DFT results

| Formula | Case | Method | Remark | Smallest-magnitude principal value of the ⁷³Ge hyperfine tensor [MHz] | ⁷³Ge principal hyperfine coupling constant of intermediate magnitude [MHz] | Germanium-73 hyperfine interaction along the principal axis of strongest coupling [MHz] |
|---|---|---|---|---|---|---|
| alpha-Ge | vacancy–vacancy defect pair (V_{Ge}–V_{Ge}), at the measured lattice, charge -2, spin 1, about C2h symmetry, nucleus: Ge with 3 Ge at 2.49 to 2.51 Å, 3.35 Å from the atom with the most spin, mean of 2 alike | HSE06 | the ground state is unsure; probably depends on the cell's size; the isotropic part lacks core polarization | -61.6 | -61.9 | -67.8 |